## MgAl<sub>2</sub>Se<sub>4</sub> (space group I-4), neutral Al vacancy (site 1 of 2), 35 atoms per supercell, pure elements as reference
r2SCAN results
formation energy: 5.7 eV